| Compound | Space group | System | Functional | Result |
|---|---|---|---|---|
| SnSe₂O₆ | P2₁/c | +2.4% equibiaxial strain in (100) | DFT (PBEsol) | energy relative to the unstrained cell 2.427 meV/atom; mean in-plane stress, positive in tension 1.026 GPa |
| fluorite-type CoSi2 | Fm-3m | +2% biaxial strain in the (111) plane | CHGNet 0.3.0 (machine-learned potential) | energy relative to the unstrained cell 4.459 meV/atom; mean in-plane stress, positive in tension 2.999 GPa |
| zinc metagermanate (ZnGeO₃) | Amm2 | uniaxially strained by +3% along [010], zero transverse strain | rigid-ion Morse (force field) | energy relative to the unstrained cell 9.094 meV/atom; uniaxial stress, positive in tension 6.803 GPa |
| Sn₃S₂Se₄ | Cm | +1.5% equibiaxial strain in (001) | r²SCAN+D3(BJ) | energy relative to the unstrained cell 2.424 meV/atom; mean in-plane stress, positive in tension 0.979 GPa |
| SrCa3O4 | Pm-3m | +3% biaxial strain in the (001) plane, other dimensions held | r²SCAN+D3(BJ)-ATM | energy relative to the unstrained cell 20.49 meV/atom; mean in-plane stress, positive in tension 6.877 GPa |
| SiSSe | C2/m | -3% equibiaxial strain in (001) | r²SCAN+D3(BJ) | energy relative to the unstrained cell 11.54 meV/atom; mean in-plane stress, positive in tension -2.491 GPa |
| ScAl₂N₃ | P-6m2 | uniaxially strained by +1.5% along [1-100], zero transverse strain | DFT (r2SCAN) | energy relative to the unstrained cell 2.082 meV/atom; uniaxial stress, positive in tension 4.247 GPa |
| CuGa₃As₂Te₂ | P-4m2 | +1% equibiaxial strain in (110) | DFT (PBEsol) | energy relative to the unstrained cell 1.267 meV/atom; mean in-plane stress, positive in tension 0.844 GPa |
| Mg₂Cd₄S₃Se₃ | P3m1 | +1% equibiaxial strain in (0001) | DFT (r2SCAN) | energy relative to the unstrained cell 1.428 meV/atom; mean in-plane stress, positive in tension 0.863 GPa |
| BaTeSe₂ | P4mm | (001) biaxial strain, ε∥ = +2%, ε⊥ = 0 | BEEF-vdW | energy relative to the unstrained cell 9.559 meV/atom; mean in-plane stress, positive in tension 2.239 GPa |
| magnesium orthogermanate (Mg₂GeO₄) | Fd-3m | uniaxially strained by +3% along [001] | BLYP | energy relative to the unstrained cell 5.455 meV/atom; uniaxial stress, positive in tension 5.419 GPa |
| Ba₃Sb₂O₈ | R-3m | (0001) biaxial strain, ε∥ = +2.4%, ε⊥ = 0 | DFT (PBEsol) | energy relative to the unstrained cell 7.971 meV/atom; mean in-plane stress, positive in tension 2.923 GPa |
| FrCsAt2 | P4/mmm | +0.8% biaxial strain in the (001) plane | optB86b-vdW | energy relative to the unstrained cell 0.487 meV/atom; mean in-plane stress, positive in tension 0.201 GPa |
| Sc₂GaN₃ | I4/mmm | (001) biaxial strain, ε∥ = +2%, ε⊥ = 0 | DFT (r2SCAN) | energy relative to the unstrained cell 11.77 meV/atom; mean in-plane stress, positive in tension 8.492 GPa |
| Cs₂MoOF₅ | I4mm | -2.4% equibiaxial strain in (001) | PET-OMat-S+D3(BJ) (machine-learned potential) | energy relative to the unstrained cell 1.591 meV/atom; mean in-plane stress, positive in tension -0.501 GPa |
| Sc₃As₂S | Immm | (100) biaxial strain, ε∥ = -3%, ε⊥ = 0 | DFT (PBEsol) | energy relative to the unstrained cell 26.94 meV/atom; mean in-plane stress, positive in tension -8.161 GPa |